Crystal & Space group & Case & Theory & Remark & Result \\
\hline
yttrium hexaboride & Pm$\bar{3}$m & aluminum at the boron position ($\mathrm{Al_{B}}$), substitution level 1/24 & HSE06 hybrid DFT & - & substitutional energy 3.65 eV \\
LaZnGa$_{3}$ & P$\bar{1}$ & - & OFR2 & - & average DOS within approximately ±0.4 eV of the Fermi level 0.321 states/eV per atom \\
TaIr & Pmma & niobium at the iridium position ($\mathrm{Nb_{Ir}}$) (site 1 of 2), substitution level 1/12 & HSE03 & - & average DOS within approximately ±0.4 eV of the Fermi level 0.647 states/eV per atom \\
WPd$_{3}$Cu$_{2}$ & P4/mmm & cobalt at the copper position ($\mathrm{Co_{Cu}}$), substitution level 1/8 & r2SCAN meta-GGA & - & a-axis length 2.766 Å; length of lattice vector c 10.87 Å; average distance from the dopant site to its 12 nearest neighbors 2.671 Å; relative change in volume per atom 0.151 % \\
NbNiCuAl & I-4m2 & - & DFT (PBEsol) & - & volume 13.4 A^3/atom \\
WCuAl(0001) slab & P3$_{1}$12 & 10.6 Å thick layer & r2SCAN+SOC & - & surface energy 1.80 J m⁻² \\
CaIrSn & P31m & indium at the tin position ($\mathrm{In_{Sn}}$), substitution level 1/9 & HSE06 hybrid DFT & - & average DOS within approximately ±0.4 eV of the Fermi level 0.365 states/eV per atom \\
MgCoAs(110) slab & Pnma & 5.0 Å thick layer & HSE06 hybrid DFT & - & calculated energy band gap 0.00 eV \\
ZrIr$_{4}$Sn$_{6}$ & I$\bar{4}$2m & - & PET-OMAD-S (machine-learned potential) & - & E$_{f}$ -0.30 eV/atom \\
Mo$_{4}$AlS$_{8}$(001) slab & I$\bar{4}$m2 & 4.8 Å thick layer & HSE06 hybrid DFT & - & ionization potential (IP) 5.42 eV \\
WMo$_{3}$SSe$_{7}$ & P3m1 & neutral selenium self-interstitial ($\mathrm{Se_{i}}$), supercell size: 36 atoms, reference: pure elements & rVV10 & - & ΔE$_{f}$ 2.12 eV \\
Sr$_{6}$RhSb$_{2}$(10$\bar{1}$0) slab & P$\bar{6}$2m & 22.5 Å thick layer & MS-B86bl & - & calculated energy band gap 0.00 eV \\
MgBeSi2P4 & I-4 & - & r2SCAN-L & - & volume 18.6 A^3/atom \\
GaAl3As4 & P3m1 & neutral Ga-on-As antisite (site 7 of 8), 64-atom cell & HSE06 hybrid DFT & doubtful & cell spin magnetic moment 0.500 Bohr magnetons; highest spin magnetic moment among all atomic sites 0.107 Bohr magnetons \\
GaSi$_{3}$C$_{3}$N & Pm & antimony at the carbon position ($\mathrm{Sb_{C}}$) (site 2 of 3), substitution level 1/12 & HSE06 hybrid DFT & - & calculated maximum gap around the Fermi energy 2.921 eV; calculated E$_{LUMO}$ − E$_{HOMO}$ 0.000 eV \\
tin ditelluride(0001) slab & P$\bar{3}$m1 & 22.8 Å thick layer & DFT (PBEsol) & - & surface energy 0.17 J m⁻² \\